Computed values

Formula  Symmetry  Case  Functional  Remark  Work function Φ [eV]
ScPd₆Ga₂  C2/m, No. 12  (010)-oriented surface, 6.7 Å thick film  HSE06  -  4.4
ScTi₂Co₃  P4/mmm, No. 123  (101)-oriented surface, 11.3 Å thick film  r2SCAN+rVV10  doubtful  3.6
WAg  Cmme  (100) surface, 9.4 Å film  v2-sregTM  -  4.2
TaCoNi₂  I4̄m2, No. 119  (100)-oriented surface, 5.4 Å thick film  HSE06  -  4.3
Y₅Ag  P4/mmm, No. 123  (110)-oriented surface, 10.0 Å thick film  PBEsol  -  2.9
Ni3Au2In2  R-3m  (0001) surface, 13.3 Å film  PBEsol  -  4.6
RuIr₃  Pm3̄m, No. 221  (111)-oriented surface, 6.6 Å thick film  HSE06  -  5.1
TiCoNiGa  F4̄3m, No. 216  (110)-oriented surface, 8.2 Å thick film  r²SCAN  doubtful  4.4
PtAu3  I4/mmm  (100) surface, 8.2 Å film  r²SCAN  -  5.3
PuOs2Si2  I4/mmm  (100) surface, 8.2 Å film  r²SCAN  -  4.4
Sr₂Pd₂Zn₃  C2/m, No. 12  (010)-oriented surface, 10.3 Å thick film  HSE06  -  3.0
D022 VAl3  I4/mmm  (100) surface, 7.5 Å film  LDA  -  4.4
Ag₅BiTe₆  C2/m, No. 12  (010)-oriented surface, 6.2 Å thick film  r2SCAN+SOC  -  4.8
VMo₂B₂  P4/mbm, No. 127  (101)-oriented surface, 9.6 Å thick film  HSE06  -  3.8
SrMg4Ga2  Cmmm  (100) surface, 11.3 Å film  r²SCAN  -  3.7
Cs2TlMnCl6  Fm-3m  (110) surface, 14.9 Å film  PBEsol  -  5.1
NaO₃  Imm2, No. 44  (110)-oriented surface, 13.4 Å thick film  HSE06  -  4.9
W₅Mo  C2/m, No. 12  (100)-oriented surface, 18.9 Å thick film  r²SCAN  -  4.2
La₃Ni  Pnma, No. 62  (100)-oriented surface, 10.5 Å thick film  AM05  -  2.1
TiRu₃RhAl₃  P4mm, No. 99  (110)-oriented surface, 10.6 Å thick film  HSE06  -  4.6
TiWCu  P4/nmm, No. 129  (100)-oriented surface, 6.3 Å thick film  vdW-DF  -  3.5
Sc4SiTe3  I4/mmm  (100) surface, 8.5 Å film  HSE06  -  3.2
Sn3P4  R-3m  (11-20) surface, 6.1 Å film  HSE06  -  4.4
IrB  Pnma, No. 62  (010)-oriented surface, 7.6 Å thick film  r²SCAN  -  5.0
Hf₂ZnN  R3̄m, No. 166  (112̄0)-oriented surface, 9.6 Å thick film  r2SCAN+SOC  -  3.4
Mg₃La  -  (0001) surface slab, thickness t ≈ 8 Å  vdW-DF-cx  doubtful  2.6
Ti₂VSi₃  Amm2, No. 38  (010)-oriented surface, 7.5 Å thick film  LDA  -  4.6
Fe3Ir  R-3m  (0001) surface, 3.4 Å film  HSE06  -  3.8
Ta₂S  -  P at the S position (P_S) in a sheet, 1-in-8 replacement  PBEsol  doubtful  4.1
MoReSe4  Cm  sheet, 2 layers  r²SCAN  -  4.3
CrZrCN  R3m, No. 160  (112̄0)-oriented surface, 9.4 Å thick film  r²SCAN  not the ground state; doubtful  3.1
TiPt₂Ga  P6₃/mmc, No. 194  (101̄0)-oriented surface, 7.3 Å thick film  TASK  -  4.0